When Nb_Mo substitutional defect in amorphous MoN (average over sites) is calculated with RPBE on r2SCAN geometries (remark: not checked against measurements; a learned potential made the glass; only 2 sites gave a value; sites were chosen for an easy hop of the host's atom), the binding energy of the solute–V_Mo pair at neighbouring sites (positive = bound) is 0.15 eV and the vacancy-hop activation energy relative to Mo self-diffusion (migration barrier difference minus binding energy) is -0.45 eV.